[PBEsol] wurtzite beryllium monoxide [P63mc, no. 186], Cl interstitial migration, path: the lowest for long-range travel, charge -1 (remark: not checked against measurements): migration barrier Em = 1.84 eV
[RPBE on r²SCAN geometries] trigonal niobium subnitride (Nb2N) [P-31m, no. 162], Co diffusing by the vacancy mechanism, on Nb's site, paired with a vacancy of Nb (remark: not checked against measurements; a lower path may be missing; activation energies built on it missed their lab check): barrier to migration parallel to the (001) plane = 2.67 eV, upper bound on the 3D migration barrier = 2.93 eV, highest saddle-point energy for solute jumps, relative to the most stable solute–vacancy pair = 1.75 eV
[RPBE] diffusion of the W self-interstitial along the (112)[1-10] symmetric tilt grain boundary in C11b WSi2 (remark: not checked against measurements; a path might leave an antisite behind; may depend on the cell's width): Em along [11-1] = 2.59 eV, lowest-direction migration energy relative to bulk = 0.51 eV, migration barrier in the easiest direction minus the bulk's, plus the segregation energy = -5.60 eV
[PBEsol] Si surface vacancy on C49 TiSi2(110) (Si-terminated), top atoms shifted to the lowest form found in the cut's own cell (remark: the same calculation in r2SCAN missed its lab check on pure metals' adatoms; this form of the face wouldn't be stable in equilibrium): migration barrier parallel to [001] = 0.69 eV, migration energy in the [001] direction referenced to the lowest metastable state on the path = 0.49 eV
[r2SCAN] cubic diamond (carbon), B interstitial migration, path: the lowest for long-range travel, charge -1: migration barrier Em = 4.04 eV